Calculated properties

We ran r2SCAN on ThOs4As9P3 in R3 and found that its calculated least direct gap is 0.88 eV. When trigonal MgZn2As2 in P-3m1, #164 is calculated with r²SCAN+rVV10, the volume is 18.8 Å³ per atom. When orthorhombic Li3Zr8N12 in Cmmm, #65 is calculated with r2SCAN, the magnetic moment is 0.00 μB per atom. We ran PBEsol on trigonal Sc2Mg12N3 in P-3m1, #164 and found that its phonon-limited resistivity at 300 K along the best direction is 8.53 μΩ cm, its ratio of the highest to the lowest resistivity by direction is 63.86, its phonon-limited resistivity at 77 K by Ziman's formula is 1.51 μΩ cm, its rise of the phonon-limited resistivity with temperature at 300 K is 0.382 % per K, its Drude lifetime of the electrons at 300 K is 19.6 fs and its plasma energy in PBEsol is 4.44 eV. When the (2-11) surface of ZnZr2WO8 in P-1 is calculated with r2SCAN (remark: perhaps lowered by a distortion), the surface energy is 0.86 J/m². When Zr4TiO5 in P31m (gap: own, wavelength: 365, period: 100, width: 30, height: 150) is calculated with r²SCAN+U, with independent particles, the film's refractive index n at 365 nm is 2.06 and the film's extinction coefficient k at 365 nm is 2.52. When orthorhombic K4Sr3Bi(CO3)4SeF3 in Pmm2, #25 is calculated with HSE06, the calculated band gap is 2.51 eV. We ran r²SCAN+DMFT at 600 K with no U on the anions, paramagnetic, at long wavelengths on rhombohedral CrMoO3 in R3c, #161 (double counting: following, bands: r2scan, kelvin: 600, wavelength: 633) and found that its long-wave refractive index by DMFT is 2.92. When tetragonal Ti3TaIn2 in P4/mmm, #123 is calculated with r2SCAN, the density is 8.27 g/cm³, the energy above competing phases is 14 meV/atom, the cohesive energy is 4.64 eV/atom and the states at Fermi level is 0.46 per eV per atom. We ran Boltzmann equation in PET-MAD, on a structure that the potential relaxed and DFT didn't on tetragonal HfGeO4 in I41/amd, #141 (temperature: 300) and found that its mean lattice thermal conductivity at 300 K by the Boltzmann equation in a learned potential is 13.92 W/(m K), its lattice thermal conductivity in its best direction at 300 K by the Boltzmann equation in a learned potential is 16.57 W/(m K), its lattice thermal conductivity in its worst direction at 300 K by the Boltzmann equation in a learned potential is 12.60 W/(m K), its ratio of the best direction's lattice thermal conductivity to the worst's at 300 K by the Boltzmann equation in a learned potential is 1.32, its mean lattice thermal conductivity with one isotope of each element at 300 K by the Boltzmann equation in a learned potential is 14.04 W/(m K) and its mean width of the phonons, as a share of their frequency, at 300 K by the Boltzmann equation in a learned potential is 1.28 %. Experiment gives TaB (rhombic, Cmcm) a resistivity of 100 μΩ cm. We ran the Boltzmann equation for a metal (on r²SCAN's electron-phonon coupling, with PBEsol's spin-orbit correction) on orthorhombic TaB in Pnma, #62 (spin-orbit: if heavy) and found that its phonon-limited resistivity at 300 K is 13.31 μΩ cm, its phonon-limited resistivity at 300 K along the best direction in r2SCAN, with any correction for spin-orbit coupling is 11.32 μΩ cm, its ratio of the highest to the lowest resistivity by direction in r2SCAN, with any correction for spin-orbit coupling is 1.44, its mean free path of electrons at 300 K in r2SCAN, with any correction for spin-orbit coupling is 17.6 nm, its Drude lifetime of the electrons at 300 K in r2SCAN, with any correction for spin-orbit coupling is 24.3 fs and its resistivity at 300 K of a square wire 8 nm wide in r2SCAN, with any correction for spin-orbit coupling is 31.0 μΩ cm. We ran r²SCAN with the coupling to phonons on LiCuBe6Al in I41md and found that its Sommerfeld coefficient γ in r2SCAN is 6.79 mJ/(mol K²). We ran r2SCAN on orthorhombic HoCo2NiB2 in Cmmm, #65 and found that its density is 9.38 g/cm³, its energy above competing phases is 18 meV/atom and its states at Fermi level is 0.22 per eV per atom. We ran DD-RSH-CAM with spin-orbit coupling on trigonal YAlN2 in P3121, #152 and found that its calculated band gap is 4.84 eV. When tetragonal Li2Zn3Ge3O4N4 in P-4, #81 (temperature: 300) is calculated with r2SCAN, the lattice thermal conductivity in its best direction at 300 K by the Boltzmann equation in r2SCAN is 29.46 W/(m K), the mean lattice thermal conductivity with one isotope of each element at 300 K by the Boltzmann equation in r2SCAN is 24.61 W/(m K), the share of the heat-carrying phonons' scattering that is by four-phonon collisions at 300 K by the Boltzmann equation in r2SCAN is 3.7 %, the free path beyond which half of the heat is carried at 300 K by the Boltzmann equation in r2SCAN is 120.9 nm, the lattice thermal conductivity along a at 300 K by the Boltzmann equation in r2SCAN is 29.46 W/(m K) and the lattice thermal conductivity along b at 300 K by the Boltzmann equation in r2SCAN is 29.46 W/(m K). When cubic Pd3Se4 in Fd-3m, #227 is calculated with optB86b-vdW, the density is 7.16 g/cm³, the energy above competing phases is 34 meV/atom and the states at Fermi level is 0.51 per eV per atom. We ran r2SCAN on monoclinic NaMgAlAs2 in P2/m, #10 and found that its density is 3.31 g/cm³, its energy above competing phases is -14 meV/atom and its cohesive energy is 3.16 eV/atom. We ran r²SCAN+U on trigonal KCuIn2O4 in P-3m1, #164 and found that its volume is 14.1 Å³ per atom. When hexagonal Sc2ReTc3(10-12) surface in P63/mmc, #194 is calculated with r2SCAN, the surface energy is 2.48 J/m². When orthorhombic Ca2PdH4(010) surface in Pnma, #62 is calculated with r2SCAN, the surface energy is 0.61 J/m². We ran AMSET without the carriers' screening of phonons (r²SCAN's bands fitted to HSE06's, with spin-orbit coupling) on orthorhombic LuWB4 in Pbam, #55 (temperature: 600, bands: hse06, carriers: holes, doping: 19) and found that its Seebeck coefficient with 10¹⁹ holes per cm³ at 600 K by AMSET is 370 μV/K, its peak power factor with holes at 600 K by AMSET is 79.0 μW/(cm K²), its peak power factor with holes at 600 K by AMSET along the best axis is 200.8 μW/(cm K²), its ratio of the best axis's peak power factor with holes at 600 K by AMSET to the worst axis's at that doping is 25.2 and its peak figure of merit with holes at 600 K for an assumed lattice is 2.08. When rhombohedral V3C2H in R-3m, #166 is calculated with phonons alone in r²SCAN, at 300 K, the mean free path of electrons at 300 K in r2SCAN is 3.4 nm. We ran r²SCAN+rVV10 on trigonal Ge3Se2 in P-3m1, #164 and found that its magnetic moment is 0.00 μB per atom. We ran r2SCAN on cubic Ba4ScNb3O12 in Im-3m, #229 and found that its bulk modulus is 164 GPa.